[DFT (r2SCAN)] Sr6Pt2Ag (No. 162): V/N = 40 Å3/atom
[r2SCAN+rVV10] Ag2SnTe3 (No. 44): silver 4d occupation number per atom = 9.9, band center ε_4d − E_F of occupied Ag states = -4.22 eV, tin 5s occupation number per atom = 1.4, band center ε_5s − E_F of occupied Sn states = -8.34 eV, tin 5p occupation number per atom = 2.2, tellurium 5s occupation number per atom = 1.8
[DFT (r2SCAN)] Ca2MgIn2 (P4/mbm): Ca 3d partial density of states at the Fermi level per eV per Ca atom = 0.52, In 5s partial density of states at the Fermi level per eV per In atom = 0.044, In 5p partial density of states at the Fermi level per eV per In atom = 0.59
[r2SCAN+rVV10] Ba2LaTe3 (No. 164): unscreened free-carrier plasma energy ħω_p = 2.50 eV, lowest unscreened intraband plasma energy over electric-field directions = 1.38 eV, energy of the lowest plasmon mode = 1.11 eV, interband transition threshold = 0.40 eV, above-plasmon transparency window width = 0.00 eV, solar absorptance of an opaque sample = 75 %